Task: estimate the HSE06+D3 result for gamma-gallium(II) selenide (shear strain of +4.5% between the [112̄0] and [11̄00] directions).
Answer: lowest q = 0 optical phonon frequency ν_opt (minus sign if imaginary) 58.01 1/cm

Task: estimate the DFT (LDA) result for LaSeF (lanthanum fluoride selenide) (P6̄m2, hexagonal).
Answer: stiffness matrix element C13 40.94 GPa, stiffness matrix element C33 149.9 GPa, stiffness matrix element C44 43.05 GPa, Poisson's ratio ν_H in the Hill approximation 0.285, isotropic aggregate V_P 4.951 km/s and transverse sound velocity v_t of the polycrystalline aggregate 2.716 km/s

Q: What does DFT-PBEsol give for Al₂N₇Sc₅ (R3̄m, rhombohedral)?
A: The average volume per atom is 10 Å³ per atom.

Q: What does DFT-PBEsol give for Ba₃Cl₂IP₃Sr₃ (Cm, monoclinic) ((001) biaxial strain, ε = -1.2%)?
A: The E_strained − E_unstrained is 1.803 meV per atom and the average in-plane stress (σ_xx + σ_yy)/2 (tensile > 0) is -0.735 GPa.

Q: What does rVV10 give for HfMoS₂Te₂ (P6̄m2, hexagonal)?
A: The shear modulus (VRH average) is 20.81 GPa, the Hill Young's modulus E_H is 53.64 GPa, the stiffness matrix element C11 is 123.3 GPa, the stiffness matrix element C12 is 42.44 GPa, the stiffness matrix element C13 is 16.19 GPa and the stiffness matrix element C33 is 43.89 GPa.

Q: What does PET-OMat-S (machine-learned potential) give for Ti₅W₂Zn₄Zr (I4/mmm, tetragonal)?
A: The bulk modulus B_0 is 120 GPa.

Q: What does GFN1-xTB (tight binding) give for CN₄Si₂ (Aea2, orthorhombic) ((001) biaxial strain, ε = +0.5%)?
A: The average volume per atom is 14 Å³ per atom.

Q: What does DFT-PBEsol give for Ca₂Ni₂V (C2/m, monoclinic)?
A: The total magnetic moment per atom is 0.0 Bohr magnetons per atom.

Q: What does DFT-HSE06 give for Ag₄AuSn (C2, monoclinic) (-3.6% [001] uniaxial strain)?
A: The lowest q = 0 optical phonon frequency ν_opt (minus sign if imaginary) is 53.43 1/cm.

Q: What does PET-OMAD-S (machine-learned potential) give for monoclinic C₅Nb₆ (C2/m, monoclinic)?
A: The formation energy from the elements is -0.7 eV/atom.

Q: What does DFT-HSE06 give for ScGaO3 (P63/mmc)?
A: The calculated direct band gap is 4.803 eV.

Q: What does DFT-r2SCAN give for Sc₂Se₂Te (Immm, orthorhombic) (under 1 GPa pressure)?
A: The lattice parameter a is 3.963 angstrom, the cell parameter along the b axis is 5.355 angstrom, the c is 12.52 angstrom, the mass density is 4.695 g/cm³, the average nearest-neighbor distance ⟨d_NN⟩ is 2.728 angstrom and the shortest Sc–neighbor distance in the first coordination shell is 2.686 angstrom.